r²SCAN run on AgAu12Al6 (space group R-3) finished: (ρλ)_max (worst transport axis) = 18.2 ×10⁻¹⁶ Ω m²